Computed values

[HSE] α-zinc pyrovanadate, V 2p3/2 core level: binding energy from the valence band top = 514.23 eV
[HSE] orthorhombic BiInO3 (bismuth indate) in #33, In 3d5/2 core level: binding energy from the valence band top = 439.85 eV
[HSE] strontium fluorapatite (Sr5(PO4)3F), Sr 3d5/2 core level: binding energy from the valence band top = 129.47 eV
[r²SCAN] orthorhombic strontium copper oxide SrCu2O3 in #65, Sr 3d core level, reference: strontium, in space group 225: binding energy from the valence band top = 131.86 eV, binding energy shift = -2.34 eV, initial state part of the shift = -3.73 eV, screening part of the shift = 1.39 eV